harmonic transition-state theory on r2SCAN+rVV10//rev-vdW-DF2 gives the reaction CF3CHO* → CF3CO* + H* on Ir(111) precovered with 3.9 N per nm² (1.03 nm² cell) (remark: the same calculation in rev-vdW-DF2 missed its lab check on clean surfaces' barriers) a 200 °C forward rate constant, log10(k/s⁻¹) of 12.4, a 300 °C forward rate constant, log10(k/s⁻¹) of 12.4, a 400 °C forward rate constant, log10(k/s⁻¹) of 12.5 and a log10 of the reverse rate coefficient in s⁻¹ per surface site at 300 °C, for unit coverages of the reacting species of 6.6.

harmonic transition-state theory on RPBE//rev-vdW-DF2 gives RuO(ads) → Ru(ads) + O(ads) on mixed Al/Ru-terminated RuAl(110) a 200 °C forward rate constant, log10(k/s⁻¹) of 6.4, a 300 °C forward rate constant, log10(k/s⁻¹) of 7.4, a 400 °C forward rate constant, log10(k/s⁻¹) of 8.1 and a log10 of the reverse rate coefficient in s⁻¹ per surface site at 300 °C, for unit coverages of the reacting species of 6.9.

harmonic transition-state theory on optB88-vdW//rev-vdW-DF2 gives the elementary step Al(N(CH<sub>3</sub>)<sub>2</sub>)2(EtCp)(ads) → Al(N(CH<sub>3</sub>)<sub>2</sub>)2(ads) + EtCp(ads) on Ni<sub>2</sub>Al<sub>3</sub>(10-11) (Al termination) (remark: the same calculation in rev-vdW-DF2 missed its lab check on barriers; an adsorbate's ring lies on the surface, and has nearly left its metal) a 200 °C forward rate constant, log10(k/s⁻¹) of 7.1, a 300 °C forward rate constant, log10(k/s⁻¹) of 8.2 and a 400 °C forward rate constant, log10(k/s⁻¹) of 9.0.

harmonic transition-state theory on rev-vdW-DF2 predicts that CH<sub>2</sub>C(O)CHC(O)O* → CH<sub>2</sub>C(O)CHCO* + O* on Rh(100) (remark: this method missed its lab check on barriers) has a 200 °C forward rate constant, log10(k/s⁻¹) of 0.9, a 300 °C forward rate constant, log10(k/s⁻¹) of 3.1, a 400 °C forward rate constant, log10(k/s⁻¹) of 4.6 and a log10 of the reverse rate coefficient in s⁻¹ per surface site at 300 °C, for unit coverages of the reacting species of 1.0.

harmonic transition-state theory on r2SCAN+rVV10//rev-vdW-DF2 gives H transfer from adsorbed SiHC(CH3)(NCH3)2 to the Ni/Si-terminated NiSi(010) surface (unit cell with b < a < c) to give SiC(CH3)(NCH3)2* and H* (remark: the same calculation in rev-vdW-DF2 missed its lab check on barriers; the surface itself rearranges) a 200 °C forward rate constant, log10(k/s⁻¹) of 8.5, a 300 °C forward rate constant, log10(k/s⁻¹) of 9.3 and a 400 °C forward rate constant, log10(k/s⁻¹) of 9.9.

harmonic transition-state theory on RPBE//rev-vdW-DF2 predicts that CH<sub>3</sub>CH<sub>2</sub>I* → CH<sub>3</sub>CHI* + H* on Mo(110) precovered with 3.6 PF<sub>3</sub>/nm² (1.12 nm² surface supercell) (remark: the path may rise further; only an estimate, as no saddle converged; further bonds break past the saddle) has a 200 °C forward rate constant, log10(k/s⁻¹) of -1.2, a 300 °C forward rate constant, log10(k/s⁻¹) of 1.5 and a 400 °C forward rate constant, log10(k/s⁻¹) of 3.4.

harmonic transition-state theory on optB88-vdW//rev-vdW-DF2 predicts that the reaction Ti(N(CH3)2)2Cl* → Ti(N(CH3)2)Cl* + N(CH3)2* on N/Ti-terminated TiN(100) (remark: the same calculation in rev-vdW-DF2 missed its lab check on barriers) has a 200 °C forward rate constant, log10(k/s⁻¹) of -2.6, a 300 °C forward rate constant, log10(k/s⁻¹) of 0.2, a 400 °C forward rate constant, log10(k/s⁻¹) of 2.1 and a log10 of the reverse rate coefficient in s⁻¹ per surface site at 300 °C, for unit coverages of the reacting species of 6.0.

harmonic transition-state theory on optB88-vdW//rev-vdW-DF2 gives CHOH_ads → HCO_ads + H_ads on silicon-terminated Mo<sub>5</sub>Si<sub>3</sub>(110) (remark: the same calculation in rev-vdW-DF2 missed its lab check on barriers) a 200 °C forward rate constant, log10(k/s⁻¹) of 6.1, a 300 °C forward rate constant, log10(k/s⁻¹) of 7.3, a 400 °C forward rate constant, log10(k/s⁻¹) of 8.2 and a log10 of the reverse rate coefficient in s⁻¹ per surface site at 300 °C, for unit coverages of the reacting species of -0.3.

harmonic transition-state theory on RPBE//rev-vdW-DF2 predicts that Ta(NH<sub>2</sub>)I<sub>4</sub>* + HI* formation from Ta(NH<sub>2</sub>)(HI)I<sub>4</sub>* on the (10-11) plane of ε-TaN with a terminating N layer (remark: further bonds break past the saddle) has a 200 °C forward rate constant, log10(k/s⁻¹) of 10.4, a 300 °C forward rate constant, log10(k/s⁻¹) of 10.8, a 400 °C forward rate constant, log10(k/s⁻¹) of 11.1 and a log10 of the reverse rate coefficient in s⁻¹ per surface site at 300 °C, for unit coverages of the reacting species of -13.3.

harmonic transition-state theory on r2SCAN+rVV10//rev-vdW-DF2 predicts that the surface reaction Al(CH<sub>3</sub>)<sub>2</sub>Cl<sub>2</sub>* + Cu* → Al(CH<sub>3</sub>)Cl<sub>2</sub>* + Cu(CH<sub>3</sub>)* on θ-CuAl<sub>2</sub>(101) with a mixed Al/Cu surface termination (remark: the same calculation in rev-vdW-DF2 missed its lab check on barriers; a lower path, on which other bonds change too, may exist) has a common logarithm of the rate constant of the forward reaction in s⁻¹ per site, at 200 °C and unit coverages of -0.7, a common logarithm of the rate constant of the forward reaction in s⁻¹ per site, at 300 °C and unit coverages of 1.7, a common logarithm of the rate constant of the forward reaction in s⁻¹ per site, at 400 °C and unit coverages of 3.4 and a log10 of the reverse rate coefficient in s⁻¹ per surface site at 300 °C, for unit coverages of the reacting species of -0.6.

harmonic transition-state theory on r2SCAN+rVV10//rev-vdW-DF2 gives Si<sub>2</sub>Cl<sub>6</sub>(ads) → SiCl<sub>2</sub>SiCl<sub>3</sub>(ads) + Cl(ads) on NbSi<sub>2</sub>(10-12) (Si termination, I precoverage 5.2 nm⁻²) (1.53 nm² surface supercell) (remark: the same calculation in rev-vdW-DF2 missed its lab check on clean surfaces' barriers; DFT didn't follow the whole path; may be too fast, as any rise to the separated fragments isn't counted) a 200 °C forward rate constant, log10(k/s⁻¹) of -2.4, a 300 °C forward rate constant, log10(k/s⁻¹) of 0.1, a 400 °C forward rate constant, log10(k/s⁻¹) of 1.8 and a log10 of the reactive sticking probability at 300 °C, assuming no blocking by the layer of -12.0.

harmonic transition-state theory on rev-vdW-DF2 predicts that the reaction RuCp2* → Ru(Cp)* + (Cp)* on Ru(10-15) precovered with 1.8 (Cp) per nm² (1.69 nm² surface supercell) (remark: this method missed its lab check on clean surfaces' barriers; an adsorbate's ring lies on the surface, and has nearly left its metal; may be too fast, as any rise to the separated fragments isn't counted) has a 200 °C forward rate constant, log10(k/s⁻¹) of 10.8, a 300 °C forward rate constant, log10(k/s⁻¹) of 11.3 and a 400 °C forward rate constant, log10(k/s⁻¹) of 11.6.

harmonic transition-state theory on RPBE//rev-vdW-DF2 gives the surface reaction NH<sub>3</sub>* → NH<sub>2</sub>* + H* over η2-CuAl(001) (Al/Cu termination, b < c < a setting) a 200 °C forward rate constant, log10(k/s⁻¹) of 3.4, a 300 °C forward rate constant, log10(k/s⁻¹) of 5.0, a 400 °C forward rate constant, log10(k/s⁻¹) of 6.1, a log10 of the reverse rate coefficient in s⁻¹ per surface site at 300 °C, for unit coverages of the reacting species of 2.4 and a reactive sticking coefficient at 300 °C (log10) of -4.7.

harmonic transition-state theory on rev-vdW-DF2 predicts that the reaction Al(Me-amd)* → Al* + Me-amd* on Al-terminated NiAl(100) (Me-amd: N,N'-dimethylacetamidinate) (remark: this method missed its lab check on barriers) has a 200 °C forward rate constant, log10(k/s⁻¹) of 6.2, a 300 °C forward rate constant, log10(k/s⁻¹) of 7.4, a 400 °C forward rate constant, log10(k/s⁻¹) of 8.3 and a log10 of the reverse rate coefficient in s⁻¹ per surface site at 300 °C, for unit coverages of the reacting species of 3.5.

harmonic transition-state theory on RPBE//rev-vdW-DF2 predicts that the reaction Ti(N(CH3)2)2Cl2* → Ti(N(CH3)2)Cl2* + N(CH3)2* on Si-terminated C54-TiSi2(111) precovered with 13.9 H per nm² (1.36 nm² surface supercell) (remark: the surface itself rearranges; the layer rearranges into a higher form than its reference, and a lower one may exist; may include a further rebuilding of the surface; getting through the layer probably has a higher barrier; may be too fast, as any rise to the separated fragments isn't counted; the reactant is unbound in this method, so this means little) has a 200 °C forward rate constant, log10(k/s⁻¹) of -7.7, a 300 °C forward rate constant, log10(k/s⁻¹) of -4.8 and a 400 °C forward rate constant, log10(k/s⁻¹) of -2.8.

harmonic transition-state theory on optB88-vdW//rev-vdW-DF2 predicts that the reaction Si3H8* → SiH3SiH2* + SiH3* on Si-terminated TaSi2(10-12) precovered with 11.8 Si per nm² (1.53 nm² cell) (remark: the same calculation in rev-vdW-DF2 missed its lab check on clean surfaces' barriers) has a 200 °C forward rate constant, log10(k/s⁻¹) of -0.3, a 300 °C forward rate constant, log10(k/s⁻¹) of 1.8, a 400 °C forward rate constant, log10(k/s⁻¹) of 3.3, a log10 of the reverse rate coefficient in s⁻¹ per surface site at 300 °C, for unit coverages of the reacting species of -9.3 and a reactive sticking coefficient at 300 °C (log10) of -8.4.

harmonic transition-state theory on RPBE//rev-vdW-DF2 predicts that the reaction TiCpCl3* + H* → TiCpCl2* + HCl* on Al-terminated γ-TiAl(110) precovered with 6.6 H per nm² (1.37 nm² cell) (remark: the layer rearranges into a lower form than its reference; the layer has a lower arrangement that the search missed; the path's real top is probably higher; only an estimate, as no saddle converged; may be too fast, as any rise to the separated fragments isn't counted) has a common logarithm of the rate constant of the forward reaction in s⁻¹ per site, at 200 °C and unit coverages of -1.8, a common logarithm of the rate constant of the forward reaction in s⁻¹ per site, at 300 °C and unit coverages of 1.1 and a common logarithm of the rate constant of the forward reaction in s⁻¹ per site, at 400 °C and unit coverages of 3.2.

harmonic transition-state theory on RPBE//rev-vdW-DF2 predicts that the reaction HfH(Cp)* → HfH* + (Cp)* on Hf/N-terminated HfN(100) has a 200 °C forward rate constant, log10(k/s⁻¹) of -9.2, a 300 °C forward rate constant, log10(k/s⁻¹) of -5.3, a 400 °C forward rate constant, log10(k/s⁻¹) of -2.5 and a log10 of the reverse rate coefficient in s⁻¹ per surface site at 300 °C, for unit coverages of the reacting species of 7.0.

harmonic transition-state theory on r2SCAN+rVV10//rev-vdW-DF2 predicts that SiH<sub>2</sub>Br<sub>2</sub>* → SiHBr<sub>2</sub>* + H* on W(110) (remark: the same calculation in rev-vdW-DF2 missed its lab check on barriers; it probably has a faster way to split; the saddle is mainly another motion than the bond's breaking; further bonds break past the saddle) has a 200 °C forward rate constant, log10(k/s⁻¹) of 10.7, a 300 °C forward rate constant, log10(k/s⁻¹) of 11.1, a 400 °C forward rate constant, log10(k/s⁻¹) of 11.4, a log10 of the reverse rate coefficient in s⁻¹ per surface site at 300 °C, for unit coverages of the reacting species of 8.3 and a reactive sticking coefficient at 300 °C (log10) of 0.0.

harmonic transition-state theory on RPBE//rev-vdW-DF2 predicts that the elementary step Si<sub>3</sub>H<sub>8</sub>* → SiH<sub>3</sub>SiH<sub>2</sub>SiH<sub>2</sub>* + H* on the EtCp-precovered (3.4 per nm²) Si-terminated CoSi<sub>2</sub>(111) surface (1.49 nm² surface supercell) (remark: the layer has a lower arrangement that the search missed; the barrier may be too high, as the path starts above the reactants' lowest state; the reactant is unbound in this method, so this means little) has a 200 °C forward rate constant, log10(k/s⁻¹) of -14.9, a 300 °C forward rate constant, log10(k/s⁻¹) of -10.4 and a 400 °C forward rate constant, log10(k/s⁻¹) of -7.2.